DFT results

monoclinic FeVO4 (C2/m, monoclinic) / r2SCAN+U / G: 53 GPa / modulus of elasticity in tension: 142 GPa
tetragonal CaMnCl4 (I41/a, tetragonal) / r2SCAN+U+rVV10 / ΔH_f: -2.15 eV atom⁻¹
EuRhIn (Pnma) / r²SCAN / atomic volume: 22.5 Å^3/atom
cubic Mg3GaN (Pm-3m, cubic) / r²SCAN / bulk elastic modulus: 81 GPa
monoclinic AgAlSeS (Cc, monoclinic) / DD-r2SCANH with spin-orbit coupling / DD-r²SCANH direct–fundamental gap difference E_g,dir − E_g: 0.00 eV
monoclinic Ca8Mo15SbO32 (C2, monoclinic) / r2SCAN+U / ρ_calc: 5.15 g/cm³ / decomposition energy (negative if stable): 67 meV atom⁻¹
monoclinic ZrMo2O8(110) surface (C2/c, monoclinic) / HSE06, as a correction to r2SCAN+rVV10 / ionization energy I from DFT-HSE06: 10.66 eV / EA (HSE06): 6.28 eV
TbBiSe3 (Pnma), neutral Se vacancy, Se-rich / r2SCAN+rVV10 / formation energy: 2.13 eV
La4GeSe3 (I4/mmm), (105) surface / PBEsol / work function Φ: 2.74 eV
tetragonal Hg8Bi (I4/mmm, tetragonal) / r²SCAN / ρ_calc: 12.60 g/cm³ / energy of cohesion: 0.61 eV atom⁻¹ / D(E_F): 0.35 per eV per atom
monoclinic Cu2CdGeTeS3 (Cm, monoclinic) / r2SCAN with spin-orbit coupling / r²SCAN spin-splitting energy ΔE at the VBM: 8 meV / linear-in-k spin-splitting parameter of the valence band edge from r²SCAN: 0.48 eV Å / r2SCAN Rashba fraction of the VBM spin texture: 69 % / fraction of the valence-band-edge spin texture along a single axis (r2SCAN): 95 % / overall weight of one spin axis in the VB-edge spin texture with the r2SCAN meta-GGA: 91 %
orthorhombic Nd4Ni3Ga (Pmm2, orthorhombic) / r²SCAN / atomic volume: 22.9 Å^3/atom
orthorhombic Hf2Ti3Sn5O15 (Pmm2, orthorhombic) / HSE06 / computed minimum direct energy gap: 2.44 eV / bandgap calculated with spin–orbit coupling (SOC): 2.28 eV
rhombohedral Ni7PdS16 (R-3, rhombohedral) / r²SCAN / max. atomic moment: 1.34 μB / magnetisation μ_0M: 0.00 T
trigonal Pd3P2S8 (P-3m1, trigonal) / r2SCAN+rVV10 / magnetic moment per atom: 0.00 μB per atom
Ta2NbTeI7 (Cm) / HSE06+D3 / ΔH_f: -0.58 eV atom⁻¹
tetragonal Cu24NiSn4W3S32 (I-42m, tetragonal) / r²SCAN / G: 26 GPa / modulus of elasticity in tension: 71 GPa
MnSn15O32 (Fmmm) / B3LYP (remark: the magnetic order is undecided) / magnetic moment per atom: 0.06 μB per atom
hexagonal PrPdAl (P-62m, hexagonal) / r²SCAN / ρ_calc: 7.08 g/cm³ / decomposition energy (negative if stable): 7 meV atom⁻¹ / D(E_F): 0.59 per eV per atom
trigonal ScGa35Se36 (P3m1, trigonal) / HSE06+D3 / atomic volume: 23.8 Å^3/atom
beta-CoAl(110) surface / r²SCAN (remark: on (110), next to Al and Co) / r2SCAN dissociative adsorption energy of CH4 (adjacent fragments): -0.08 eV
tetragonal MgCd4Se5 (I-4, tetragonal), gap: HSE06, wavelength: 589, thickness: 500 / r2SCAN with independent particles and HSE06's gap / spread of the absorption onset energy E_onset between polarisations: 0.01 eV / absorption coefficient at 589 nm: 3.55 per μm / theoretical maximum solar cell efficiency for a film 500 nm thick: 24.0 % / high-frequency dielectric constant ε_∞ in the independent-particle approximation: 5.68
TiPt (P-6m2), no spin / r²SCAN / ρ_calc: 12.89 g/cm³ / energy of cohesion: 5.75 eV atom⁻¹ / D(E_F): 1.795 per eV per atom
tetragonal Ag2MgGeO4(101) surface (I-4, tetragonal) / r²SCAN (remark: may be polar) / surface energy γ: 0.95 J/m2